First-principles data

Formula; Space group; System; Functional; Remark; Result
CuAl2; I4/mcm, #140; free-standing 1.1 nm thick (100) film, 11-layer slab, Al-terminated on both sides, outermost Al–Al interlayer spacing 1.09 Å before relaxation, ordered N adlayer on the top surface at 3.5 atoms/nm², transport along [001] at 300 K; RPBE on rescaled r2SCAN geometries; "not checked against measurements; partly reconstructed from the ideal cut"; "ballistic conductance per unit width for a Fermi level shift of -0.2 eV 9.22 G₀/nm; ballistic conductance per unit width for a Fermi level shift of -0.1 eV 9.31 G₀/nm; ballistic conductance per unit width for a Fermi level shift of +0.1 eV 8.11 G₀/nm; ballistic conductance per unit width for a Fermi level shift of +0.2 eV 8.30 G₀/nm"
Rh; Fm-3m, #225; free-standing 3.08 nm thick (111) film, 14 layers of atoms, upper face decorated with ordered oxygen adatoms (8 nm⁻²), J ∥ [10-1], T = 300 K; DFT (r2SCAN); not checked against measurements; "ballistic conductance normalised to width 61.2 G₀/nm; ballistic conductance normalised to cross-sectional area 1.54 ×10¹⁵ S/m²; ballistic G/A as a fraction of the bulk value 0.666; fraction of bulk conductivity at the same constant scattering time 0.477"
Al3Ir; P6_3/mmc, #194; free-standing 0.83 nm thick (10-10) film, 7 atomic layers, Al-terminated on both sides, T = 300 K, transport along [0001]; DFT (r2SCAN); not checked against measurements; "ballistic conductance per unit width for a Fermi level shift of -0.2 eV 2.68 G₀/nm; ballistic conductance per unit width for a Fermi level shift of -0.1 eV 2.21 G₀/nm; ballistic conductance per unit width for a Fermi level shift of +0.1 eV 1.23 G₀/nm; ballistic conductance per unit width for a Fermi level shift of +0.2 eV 1.22 G₀/nm"
Al3Hf; I4/mmm, #139; free-standing 2.96 nm thick (101) film, D022, 33 layers thick, both faces Al-terminated, termination plane 0.90 Å over the next Al layer, T = 300 K, conduction along [010]; DFT (r2SCAN); "not checked against measurements; partly reconstructed from the ideal cut"; "ballistic conductance normalised to width 15.9 G₀/nm; ballistic conductance normalised to cross-sectional area 0.418 ×10¹⁵ S/m²; ballistic G/A as a fraction of the bulk value 0.802; fraction of bulk conductivity at the same constant scattering time 0.680"
Os2Al3; I4/mmm, #139; free-standing 0.71 nm thick (001) film, [010] transport at 300 K, 5 atomic layers, two Al-terminated surfaces with an as-cut outer Al–Os interlayer distance of 1.26 Å; DFT (r2SCAN); not checked against measurements; "ballistic conductance per unit width for a Fermi level shift of -0.2 eV 6.19 G₀/nm; ballistic conductance per unit width for a Fermi level shift of -0.1 eV 5.22 G₀/nm; ballistic conductance per unit width for a Fermi level shift of +0.1 eV 4.24 G₀/nm; ballistic conductance per unit width for a Fermi level shift of +0.2 eV 4.04 G₀/nm"
Os; P6_3/mmc, #194; free-standing 1.08 nm thick (0001) film, 5 layers of atoms, upper face decorated with ordered nitrogen adatoms (7.7 nm⁻²), J ∥ [11-20], T = 300 K; PBEsol on rescaled r2SCAN geometries; not checked against measurements; "ballistic conductance normalised to width 15.1 G₀/nm; ballistic conductance normalised to cross-sectional area 1.09 ×10¹⁵ S/m²; ballistic G/A as a fraction of the bulk value 0.917; fraction of bulk conductivity at the same constant scattering time 0.602; G_bal/G_bal,clean along the same crystal direction 0.683"
CoSi; P2_13, #198; free-standing 0.76 nm thick (111) film, top surface Co-terminated (cut 0.71 Å above the next Si layer), bottom surface different, 12 atomic layers, ordered O coverage of 3 nm⁻² on top only, 300 K, I ∥ [1-21]; DFT (r2SCAN); "not checked against measurements; magnetic here, unlike the bulk, perhaps spuriously; functionals differ widely on its moments; very sensitive to the Fermi level"; "ballistic conductance normalised to width 0.936 G₀/nm; ballistic conductance normalised to cross-sectional area 0.0956 ×10¹⁵ S/m²; ballistic G/A as a fraction of the bulk value 1.44; fraction of bulk conductivity at the same constant scattering time 1.69; ratio of majority-spin to total ballistic conductance 98 %; G_bal/G_bal,clean along the same crystal direction 0.528"
Al2Sc; Fd-3m, #227; free-standing 0.62 nm thick (110) film, 5 atomic layers, Al-terminated on both sides, T = 300 K, transport along [1-10]; PBEsol on rescaled r2SCAN geometries; "not checked against measurements; functionals differ widely on its moments"; "ballistic conductance normalised to width 4.99 G₀/nm; ballistic conductance normalised to cross-sectional area 0.622 ×10¹⁵ S/m²; ballistic G/A as a fraction of the bulk value 1.14; fraction of bulk conductivity at the same constant scattering time 1.08"
ZrSi2; Cmcm, #63; free-standing 0.99 nm thick (010) film, [001] transport at 300 K, 6 atomic layers, two Si-terminated surfaces with an as-cut outer Si–Zr interlayer distance of 2.14 Å; PBEsol on rescaled r2SCAN geometries; not checked against measurements; "ballistic conductance per unit width for a Fermi level shift of -0.2 eV 10.7 G₀/nm; ballistic conductance per unit width for a Fermi level shift of -0.1 eV 11.3 G₀/nm; ballistic conductance per unit width for a Fermi level shift of +0.1 eV 8.85 G₀/nm; ballistic conductance per unit width for a Fermi level shift of +0.2 eV 7.49 G₀/nm"
TiSi2; Cmcm, #63; free-standing 1.14 nm thick (110) film, 20 atomic planes thick, silicon outermost on each side, initially 0.40 Å from the silicon plane beneath, conduction along [001] at 300 K; DFT (r2SCAN); not checked against measurements; "ballistic conductance per unit width for a Fermi level shift of -0.2 eV 5.08 G₀/nm; ballistic conductance per unit width for a Fermi level shift of -0.1 eV 4.35 G₀/nm; ballistic conductance per unit width for a Fermi level shift of +0.1 eV 3.59 G₀/nm; ballistic conductance per unit width for a Fermi level shift of +0.2 eV 3.76 G₀/nm"
OsSi; Pm-3m, #221; free-standing 2.91 nm thick (110) film, 14-atomic-layer film with current flowing along [1-10] at 300 K; PBEsol + non-self-consistent spin-orbit coupling on rescaled r2SCAN geometries; not checked against measurements; "ballistic conductance normalised to width 11.1 G₀/nm; ballistic conductance normalised to cross-sectional area 0.295 ×10¹⁵ S/m²; ballistic G/A as a fraction of the bulk value 0.862; fraction of bulk conductivity at the same constant scattering time 0.468"
W2N; I4_1/amd, #141; free-standing 0.39 nm thick (001) film, 6 atomic layers, both faces W-terminated and cut 0.14 Å above the next N layer, T = 300 K, current along the less conductive in-plane <100> axis; PBEsol on rescaled r2SCAN geometries; not checked against measurements; "ballistic conductance per unit width for a Fermi level shift of -0.2 eV 1.68 G₀/nm; ballistic conductance per unit width for a Fermi level shift of -0.1 eV 1.25 G₀/nm; ballistic conductance per unit width for a Fermi level shift of +0.1 eV 2.84 G₀/nm; ballistic conductance per unit width for a Fermi level shift of +0.2 eV 2.93 G₀/nm"
Ta2Si; I4/mcm; free-standing 0.41 nm thick (100) film, 4 atomic layers, both faces Si-terminated, 300 K, current along [001]; PBEsol + non-self-consistent spin-orbit coupling on rescaled r2SCAN geometries; not checked against measurements; "ballistic conductance normalised to width 4.23 G₀/nm; ballistic conductance normalised to cross-sectional area 0.801 ×10¹⁵ S/m²; ballistic G/A as a fraction of the bulk value 2.47; fraction of bulk conductivity at the same constant scattering time 2.34"
NbAs; I4_1md, #109; free-standing 2.95 nm thick (001) film, asymmetric slab of 20 atomic layers, ordered H adlayer (8.3 atoms/nm²) on the Nb-terminated top surface, 300 K, transport along the lower-conductivity in-plane <100> direction; DFT (r2SCAN); "not checked against measurements; magnetic here, unlike the bulk, perhaps spuriously; its moments are unsure; functionals differ widely on its moments; not relaxed again in its lowest spin state; another spin state competes"; "ballistic conductance per unit width for a Fermi level shift of -0.2 eV 10.2 G₀/nm; ballistic conductance per unit width for a Fermi level shift of -0.1 eV 8.37 G₀/nm; ballistic conductance per unit width for a Fermi level shift of +0.1 eV 4.81 G₀/nm; ballistic conductance per unit width for a Fermi level shift of +0.2 eV 5.00 G₀/nm"
TaP; I4_1md, #109; free-standing 0.57 nm thick (001) film, thickness: 4 atomic layers, termination: asymmetric (Ta on top), top-side adsorbate: ordered F at 9 atoms/nm², temperature: 300 K, transport axis: in-plane <100> with the higher conductance; RPBE on rescaled r2SCAN geometries; not checked against measurements; "ballistic conductance per unit width for a Fermi level shift of -0.2 eV 6.10 G₀/nm; ballistic conductance per unit width for a Fermi level shift of -0.1 eV 5.56 G₀/nm; ballistic conductance per unit width for a Fermi level shift of +0.1 eV 5.87 G₀/nm; ballistic conductance per unit width for a Fermi level shift of +0.2 eV 4.85 G₀/nm"
HfSi2; Cmcm, #63; free-standing 0.55 nm thick (001) film, 3-atomic-layer film with current flowing along [100] at 300 K; DFT (r2SCAN); not checked against measurements; "ballistic conductance normalised to width 5.52 G₀/nm; ballistic conductance normalised to cross-sectional area 0.784 ×10¹⁵ S/m²; ballistic G/A as a fraction of the bulk value 2.15; fraction of bulk conductivity at the same constant scattering time 1.93"
Ni; Fm-3m, #225; free-standing 3 nm thick (111) film, 15-atomic-layer film with current flowing along [1-21] at 300 K; DFT (PBEsol); not checked against measurements; "ballistic conductance per unit width for a Fermi level shift of -0.2 eV 59.1 G₀/nm; ballistic conductance per unit width for a Fermi level shift of -0.1 eV 58.9 G₀/nm; ballistic conductance per unit width for a Fermi level shift of +0.1 eV 62.1 G₀/nm; ballistic conductance per unit width for a Fermi level shift of +0.2 eV 55.0 G₀/nm"
WSi2; I4/mmm, #139; free-standing 1.14 nm thick (110) film, 5 layers of atoms, upper face decorated with ordered fluorine adatoms (5.6 nm⁻²), J ∥ [1-1-1], T = 300 K; PBEsol + non-self-consistent spin-orbit coupling on rescaled r2SCAN geometries; "not checked against measurements; functionals differ widely on its moments"; "ballistic conductance normalised to width 6.39 G₀/nm; ballistic conductance normalised to cross-sectional area 0.436 ×10¹⁵ S/m²; ballistic G/A as a fraction of the bulk value 2.66; fraction of bulk conductivity at the same constant scattering time 1.24; G_bal/G_bal,clean along the same crystal direction 1.08"
Pt2Al3; P-3m1, #164; free-standing 0.8 nm thick (10-10) film, 7 atomic layers, Al-terminated on both sides, T = 300 K, transport along [0001]; RPBE on rescaled r2SCAN geometries; not checked against measurements; "ballistic conductance per unit width for a Fermi level shift of -0.2 eV 2.48 G₀/nm; ballistic conductance per unit width for a Fermi level shift of -0.1 eV 2.38 G₀/nm; ballistic conductance per unit width for a Fermi level shift of +0.1 eV 2.56 G₀/nm; ballistic conductance per unit width for a Fermi level shift of +0.2 eV 2.88 G₀/nm"
Re; P6_3/mmc, #194; free-standing 1.34 nm thick (0001) film, 6-atomic-layer film with current flowing along [1-100] at 300 K; PBEsol + non-self-consistent spin-orbit coupling on rescaled r2SCAN geometries; not checked against measurements; "ballistic conductance normalised to width 19.0 G₀/nm; ballistic conductance normalised to cross-sectional area 1.10 ×10¹⁵ S/m²; ballistic G/A as a fraction of the bulk value 1.13; fraction of bulk conductivity at the same constant scattering time 1.16"
Al3Zr; I4/mmm; free-standing 3.66 nm thick (001) film, D023 structure, 25 atomic layers, both faces Al-terminated and cut 2.14 Å above the next Al/Zr layer, 300 K, current along [010]; PBEsol on rescaled r2SCAN geometries; not checked against measurements; "ballistic conductance normalised to width 21.3 G₀/nm; ballistic conductance normalised to cross-sectional area 0.453 ×10¹⁵ S/m²; ballistic G/A as a fraction of the bulk value 1.02; fraction of bulk conductivity at the same constant scattering time 0.950"
TaSi2; P6_222, #180; free-standing 1.09 nm thick (0001) film, 5-atomic-layer film with current flowing along [10-10] at 300 K; RPBE on rescaled r2SCAN geometries; not checked against measurements; "ballistic conductance normalised to width 8.49 G₀/nm; ballistic conductance normalised to cross-sectional area 0.596 ×10¹⁵ S/m²; ballistic G/A as a fraction of the bulk value 1.69; fraction of bulk conductivity at the same constant scattering time 1.28"
Pt; Fm-3m; free-standing 0.68 nm thick (111) film, 3 atomic layers, with 7.5 Cl atoms/nm² adsorbed in an ordered layer on the top face, 300 K, current along [1-21]; r2SCAN on rescaled PBEsol geometries; "not checked against measurements; the adsorbed atoms are so close that they probably repel and overlap"; "ballistic conductance normalised to width 13.8 G₀/nm; ballistic conductance normalised to cross-sectional area 1.57 ×10¹⁵ S/m²; ballistic G/A as a fraction of the bulk value 0.761; fraction of bulk conductivity at the same constant scattering time 0.632; G_bal/G_bal,clean along the same crystal direction 0.917"